Calculated properties

We ran MACE-MPA-0 (machine-learned potential) on alpha-Ga2O3 in R-3c (+0.8% biaxial strain in the (0001) plane) and found that its energy difference ΔE with respect to the unstrained lattice is 1.629 meV/atom and its mean in-plane normal stress in the tension-positive convention is 3.242 GPa.

We ran PET-OMat-S (machine-learned potential) on HfWTa₂Si₄ in Pm and found that its formation energy is -0.4 eV/atom.